DFT results

At the LAK level, Zr2LaNaO6 [Pmma, orthorhombic] (Pmma site ordering, fraction of unlike pairs = 33%) (remark: doubtful: it includes the strain energy of another functional's geometry) shows a total-energy difference E − E(ordered Imm2) of -28.85 meV atom⁻¹.
At the SevenNet-0 (machine-learned potential) level, Ga3PAs2 [Cc] shows a total-energy difference E − E(ordered Imm2) of -0.110 meV atom⁻¹.
At the revPBE level, HfNb3N4 [Pmm2] (remark: doubtful: it includes the strain energy of another functional's geometry) shows a total-energy difference E − E(ordered Imm2) of 0.984 meV atom⁻¹.
According to r2SCAN, Cu3BrI2 [Cc] (remark: doubtful: it includes the strain energy of another functional's geometry) has a total-energy difference E − E(ordered Imm2) of -0.196 meV atom⁻¹.
According to revPBE, SnGe2C3 [Cm] (remark: doubtful: it includes the strain energy of another functional's geometry) has a total-energy difference E − E(ordered Imm2) of 17.29 meV atom⁻¹.
At the PBEsol level, SnSi2Ge3 [Cm, monoclinic] (ordered Cm structure) shows a total-energy difference E − E(ordered Imm2) of 15.73 meV atom⁻¹.
At the PET-OMat-S (machine-learned potential) level, Sn3SSeTe [C2, monoclinic] (C2 site ordering, fraction of unlike pairs = 57%) shows a total-energy difference E − E(ordered Imm2) of -5.676 meV atom⁻¹.
At the PW91 level, TiSiTaC3 [C222, orthorhombic] (remark: doubtful: it includes the strain energy of another functional's geometry) shows a total-energy difference E − E(ordered Imm2) of 40.52 meV atom⁻¹.
According to AM05, Co2Al2WTi [Pm, monoclinic] (remark: doubtful: it includes the strain energy of another functional's geometry) has a total-energy difference E − E(ordered Imm2) of 15.43 meV atom⁻¹.
According to PET-OMAD-S (machine-learned potential), SnZrPb2O6 [Amm2, orthorhombic] has a total-energy difference E − E(ordered Imm2) of 14.16 meV atom⁻¹.
According to TPSS, LaLuAl2O6 [Pmma] (Pmma order with 33% unlike pairs) (remark: doubtful: it includes the strain energy of another functional's geometry) has a total-energy difference E − E(ordered Imm2) of 4.413 meV atom⁻¹.
At the PBE level, AlInSc3N5 [C2/c, monoclinic] shows a total-energy difference E − E(ordered Imm2) of -15.80 meV atom⁻¹.